Task: estimate the WC result for GeSn3O8 (space group #160).
Answer: theoretical energy gap 1.4 eV

Q: What does HSE06@PBE give for the (11-20) face of Li3As (space group #191) (11.3 Å film)?
A: The theoretical energy gap is 1.4 eV.